With r²SCAN+rVV10, we obtain for acetic acid adsorbed on bare rutile GeO2(110) (molecular adsorption, coverage 0.93 nm⁻²) (remark: at best metastable, as a reacted form is lower in r2SCAN+rVV10) a shortest bond from adsorbate O to surface Ge of 1.97 Å, a shortest hydrogen bond (O-H···O, from the adsorbate's H to the acceptor) of 1.96 Å, a largest change in C-O bond length on adsorption of -0.051 Å, a largest change in O-H bond length on adsorption of 0.023 Å and a largest change in C-C bond length on adsorption of -0.018 Å.